Computed values

W2Si3Ge in Amm2 was studied in PET-OMAD-S (machine-learned potential), where its Hill shear modulus equals 161.2 GPa, its aggregate Young's modulus Y (VRH) equals 384.5 GPa, its VRH Poisson's ratio equals 0.192, its isotropic aggregate VP equals 6.333 km s⁻¹, its S-wave velocity of the polycrystalline material equals 3.909 km s⁻¹ and its Debye temperature from elastic constants equals 535.8 K.
Within SevenNet-0 (machine-learned potential), TiNbRu4Co2 in Pmm2 is found to have a Hill shear modulus of 34.89 GPa, an aggregate Young's modulus Y (VRH) of 99.51 GPa, a VRH Poisson's ratio of 0.426, an isotropic aggregate VP of 5.216 km s⁻¹, a S-wave velocity of the polycrystalline material of 1.870 km s⁻¹ and a Debye temperature from elastic constants of 263.7 K.
Within SevenNet-l3i5+D3(BJ) (machine-learned potential), CaZnAs in C2/m is found to have a Hill shear modulus of 20.59 GPa, an aggregate Young's modulus Y (VRH) of 54.66 GPa, a VRH Poisson's ratio of 0.327, an isotropic aggregate VP of 4.226 km s⁻¹, a S-wave velocity of the polycrystalline material of 2.143 km s⁻¹ and a Debye temperature from elastic constants of 254.2 K.
iron copper carbide (Fe₃Cu₃C₂) in R32, #155 was studied in PET-OMat-S (machine-learned potential), where its Hill shear modulus equals 57.93 GPa, its aggregate Young's modulus Y (VRH) equals 155.9 GPa, its second-order elastic constant C11 equals 252.2 GPa, its second-order elastic constant C12 equals 142.1 GPa, its second-order elastic constant C13 equals 124.5 GPa and its second-order elastic constant C33 equals 230.8 GPa.